Simulation summary

With r²SCAN with HSE06 band edges, we obtain for S on Al's site in chalcopyrite AgAlS2 (space group I-42d) (in the growth that favours it most) a formation energy with Fermi level at valence band top (charge 0) of 2.45 eV, a formation energy with Fermi level at valence band top (charge -1) of 3.88 eV, a formation energy with Fermi level at valence band top (charge -2) of 6.30 eV and a formation energy with Fermi level at valence band top (charge -3) of 8.93 eV.
Calculations on the (001) surface of TiPdSi (space group Pnma) (ending in Ti over Si) with r2SCAN yield a work function of 4.0 eV.
With r²SCAN+rVV10 with HSE06 band edges, we obtain for Ba vacancy in BaS2 (space group C2/c) (in the growth that favours it most) (remark: further charges may be stable) a formation energy with Fermi level at valence band top (charge +2) of 1.92 eV, a formation energy with Fermi level at valence band top (charge +1) of 1.95 eV, a formation energy with Fermi level at valence band top (charge 0) of 2.46 eV, a formation energy with Fermi level at valence band top (charge -1) of 3.35 eV and a formation energy with Fermi level at valence band top (charge -2) of 4.52 eV.
With CCSD(T) embedded in RPA+, we obtain for Cl migration by the vacancy mechanism in Al2O3 (corundum, on O's site, paired with a vacancy of O, charge +3) (remark: this method missed its lab check) a migration barrier (in all three dimensions) of 2.31 eV.
With r²SCAN+rVV10, we obtain for the C₈H₁₂CoN₂O₄S(100) surface (space group #26) (outermost layer H, subsurface N, from the bulk band edges) an electron affinity of 3.6 eV.
With r²SCAN+rVV10 with HSE06 band edges, we obtain for Cl on Se's site in trigonal Se (space group P3121) a transition level above valence band (+1/0) of 0.47 eV, a transition level below conduction band (+1/0) of 1.10 eV, a transition level above valence band (0/-1) of 0.85 eV and a transition level below conduction band (0/-1) of 0.72 eV.
Calculations on the (101) surface of Ca2ZnN2 (space group I4/mmm) (ending in Ca over N, from the bulk band edges) with r2SCAN yield an electron affinity of 1.1 eV.
With r2SCAN, we obtain for a nearest-neighbor C_N–C_N pair in boron nitride (space group #216) a lowest energy found relative to the nearest pair (charge -2, 3.61 Å apart) of -0.29 eV.